compound & symmetry & case & theory & result \\
\hline
Hf2Mn3Fe & R-3m & - & hybrid DFT (HSE06) & density of states within about 0.2 eV of the Fermi level 0.305 states/eV per atom; spin polarisation near the Fermi level 54.76 %; largest spin moment on one atom 3.819 μB \\
NbRuMo$_{4}$ & Cmm2, no. 35 & - & r2SCAN+D3(BJ)-ATM+SOC & density of states within about 0.2 eV of the Fermi level 0.938 states/eV per atom \\
TaZrC2 & Pmmn & - & rSCAN & density of states within about 0.2 eV of the Fermi level 0.262 states/eV per atom \\
YRhAuAg & Pmmm, no. 47 & - & r2SCAN+SOC & density of states within about 0.2 eV of the Fermi level 0.113 states/eV per atom \\
L12 trititanium aluminide & Pm-3m, no. 221 & - & DFT (LDA) & density of states within about 0.2 eV of the Fermi level 0.892 states/eV per atom; mean Fermi velocity 2.476 10⁵ m/s; energy relative to the P63/mmc structure 9.33 meV/atom \\
MoV2S6 & R-3 & +2.4% uniaxial strain along [11-20] & hybrid DFT (HSE06) & density of states within about 0.2 eV of the Fermi level 0.472 states/eV per atom \\
BaCuGaSn$_{2}$ & I4mm, no. 107 & on the lattice of BaPtGaSn2 & r2SCAN+SOC & density of states within about 0.2 eV of the Fermi level 0.329 states/eV per atom \\
CaScCu2Si2 & P-3m1 & - & hybrid DFT (HSE06) & density of states within about 0.2 eV of the Fermi level 0.335 states/eV per atom; shear modulus (Hill average) 51.38 GPa; Young's modulus (Hill average) 126.7 GPa; elastic constant C11 192.0 GPa; elastic constant C12 34.88 GPa; elastic constant C13 49.81 GPa \\
Sr$_{2}$TiNbO$_{6}$ & I4/m, no. 87 & +3% uniaxial strain along [110] & HSEsol & density of states within about 0.2 eV of the Fermi level 0.191 states/eV per atom \\
Sc$_{2}$AgGa$_{3}$ & Pmm2, no. 25 & at 4 GPa & DFT (PBEsol) & density of states within about 0.2 eV of the Fermi level 0.554 states/eV per atom \\
Ag$_{2}$In$_{2}$Sb & P-3m1, no. 164 & - & DFT (LDA) & density of states within about 0.2 eV of the Fermi level 0.462 states/eV per atom \\
YScCu2 & P4/mmm & - & r2SCAN+D3(BJ) & density of states within about 0.2 eV of the Fermi level 0.606 states/eV per atom; mean Fermi velocity 4.784 10⁵ m/s; Drude plasma energy (mean over directions) 4.880 eV; Drude plasma energy (in the basal plane) 5.239 eV; Drude plasma energy (along c) 4.069 eV; resistivity times mean free path, ρλ (mean over directions) 11.34 10⁻¹⁶ Ω m² \\
Zr2Mo2CN3 & Cmmm & - & MS-B86bl & density of states within about 0.2 eV of the Fermi level 0.495 states/eV per atom \\
MoPt$_{3}$ & P4/mmm, no. 123 & - & BEEF-vdW & density of states within about 0.2 eV of the Fermi level 0.777 states/eV per atom; mean Fermi velocity 5.387 10⁵ m/s \\
discandium carbide & Pnnm, no. 58 & - & DFT (r2SCAN) & density of states within about 0.2 eV of the Fermi level 0.711 states/eV per atom \\
WMoIrPt & Pmmm, no. 47 & - & vdW-DF-cx & density of states within about 0.2 eV of the Fermi level 0.616 states/eV per atom; mean Fermi velocity 4.809 10⁵ m/s \\